DFT results

Ga5P2As2Sb (010) [Cm] (6.0 Å thick film) was studied in DFT (PBEsol), where its E_vac − E_VBM equals 5.0 eV.